First-principles data

Within PBE0-D3(BJ)//ωB97X-D3(BJ), the gas-phase dissociative ionization e⁻ + Mg(NH2)(NEtMe) → Mg(NH2) + NEtMe⁺ (rearranged) + 2 e⁻ (remark: not checked against measurements) is found to have a thermodynamic threshold (T = 0 K) of 8.03 eV.